DFT results

Task: estimate the TASK result for a Ga vacancy near the interface of Al2O3 on Ga-terminated GaAs(001) (9.0 Å into the GaAs from interface 2, the lower cation-terminated (001) face of GaAs against Al2O3, at a site bonded to 4 As) (remark: one site in one model; shallow levels aren't counted; the defect moves or rebonds away from this site).
Answer: most stable defect charge state with the Fermi energy at the valence-band maximum of GaAs 1 e and q (EF at GaAs CBM) -3 e